First-principles data

Compound & System & Theory & Remark & Result \\
\hline
V_O–2H complex near the a-HfO2/monolayer MoS2 interface & in the amorphous HfO2, 1.1 Å away from interface 1 & r²SCAN+rVV10 & one site in one model; the defect moves or rebonds away from this site; a lower structure may be missing; not checked against measurements & total detachment energy of 2 H to free atoms at unchanged charge state +2 4.46 eV; binding energy (positive if bound) relative to 2 free H atoms (Fermi level at the CBM of monolayer MoS2) 4.46 eV \\
an O vacancy with added 2 H near the interface of amorphous HfO2 on amorphous SiO2 (model 2) & 1.0 Å into the amorphous HfO2 from interface 1 & HSE06 & one site in one model; not checked against measurements & total detachment energy of 2 H to free atoms at unchanged charge state +1 4.00 eV; total detachment energy of 2 H to free atoms at unchanged charge state 0 6.11 eV; total energy gain from adding 2 free H atoms, with the Fermi level at the bottom of the conduction band of amorphous HfO2 6.11 eV \\
O vacancy with 2 H atoms added near the interface between HfO2 and Si(001) & interface 1 (upper Si(001) against HfO2) + 2.7 Å into a-HfO2 & HISS & one site in one model; a nearby site is lower; a lower state of another sort isn't counted; a lower structure may be missing; not checked against measurements & total detachment energy of 2 H to free atoms at unchanged charge state +2 5.03 eV; binding energy relative to 2 free H atoms (positive if bound), Fermi level at mid-gap of Si 5.03 eV; binding energy relative to 2 free H atoms (positive if bound), Fermi level at the CBM of Si 5.51 eV \\
V_O–2H complex near the a-SiO2/β-Ga2O3(-201) interface & distance into β-Ga2O3 from interface 1: 1.0 Å & r²SCAN & one site in one model; the passivant doesn't stay bonded at the defect; includes a wider rearrangement of the stack; not checked against measurements & binding energy (positive if bound) relative to 2 free H atoms (Fermi level at the VBM of β-Ga2O3) 8.08 eV \\
O vacancy with 2 H atoms added near the interface between orthorhombic Hf0.5Zr0.5O2(100) and amorphous SiO2 & at a depth of 1.8 Å in orthorhombic Hf0.5Zr0.5O2, measured from interface 1 & r²SCAN & one site in one model; not checked against measurements & total detachment energy of 2 H to free atoms at unchanged charge state +1 3.91 eV; total detachment energy of 2 H to free atoms at unchanged charge state 0 6.22 eV; total detachment energy of 2 H to free atoms at unchanged charge state -1 6.30 eV; total detachment energy of 2 H to free atoms at unchanged charge state -2 6.20 eV; binding energy (positive if bound) relative to 2 free H atoms (Fermi level at the CBM of orthorhombic Hf0.5Zr0.5O2) 6.20 eV \\
O vacancy with added 2 H near the interface of SiO2 on relaxed Si0.25Ge0.75(001) & in the amorphous SiO2, 0.0 Å away from interface 1 & r²SCAN & one site in one model; not checked against measurements & total detachment energy of 2 H to free atoms at unchanged charge state 0 4.69 eV; binding energy relative to 2 free H atoms (positive if bound), Fermi level at the VBM of Si0.25Ge0.75 4.69 eV; binding energy relative to 2 free H atoms (positive if bound), Fermi level at mid-gap of Si0.25Ge0.75 4.69 eV; binding energy vs. 2 free H atoms (bound if > 0), Fermi energy at the conduction-band minimum of Si0.25Ge0.75 4.69 eV \\
an O vacancy with added 2 H near the interface of amorphous ZrO2 on amorphous Al2O3 & 0.1 Å into the amorphous Al2O3 from interface 1 & HISS & one site in one model; not checked against measurements & total energy gain from adding 2 free H atoms, with the Fermi level at the bottom of the conduction band of amorphous ZrO2 5.50 eV \\
O vacancy with added 2 H near the interface of SiO2 on the polar faces of 4H-SiC & 2.6 Å into the amorphous SiO2 from interface 1, the Si face (0001) of 4H-SiC against SiO2 & r²SCAN & one site in one model; includes a wider rearrangement of the stack; its rebonding leaves an atom further out short of a bond; not checked against measurements & total detachment energy of 2 H to free atoms at unchanged charge state +2 6.00 eV; binding energy (positive if bound) relative to 2 free H atoms (Fermi level at the VBM of 4H-SiC) 6.00 eV \\